First-principles data

When a Ti_Cr center in Cr3Zr2Si [P6_3/mmc, hexagonal] (1 in 18) is calculated with DFT-r2SCAN, the near-Fermi-level density of states (DOS, window half-width ≈ 0.4 eV) is 0.938 states/eV per atom.
We ran DFT-HSE06 on a Bi_Ga center in delafossite GaCuO2 (14.3% Bi) and found that its a is 3.077 Å, its unit cell dimension c is 17.19 Å, its average distance from the dopant site to its 6 nearest neighbors is 2.301 Å and its atomic volume change ΔΩ/Ω0 is 6.989 %.